Simulation summary

monoclinic CaAg11Zn in C2/m, No. 12; DFT (r2SCAN); absorption of a small sphere in water (400 to 700 nm) 34 μm²/μm³; absorption of a small sphere in water (700 to 1350 nm) 1.6 μm²/μm³
NbV6Mo5 in Cmmm; DFT (r2SCAN); absorption of a small sphere in water (400 to 700 nm) 10 μm²/μm³; absorption of a small sphere in water (700 to 1350 nm) 4.2 μm²/μm³